Simulation summary

r²SCAN predicts that a neutral O vacancy (next to 6 Mg) in Mg2ZnO3 (P-3m1) (24-atom cell) has a calculated maximum gap around the Fermi energy of 1.367 eV and a calculated E$_{LUMO}$ − E$_{HOMO}$ of 1.302 eV. RPBE gives SiTi(100) (Cmmm) (3.6 Å thick film) a vacuum work function of 3.60 eV.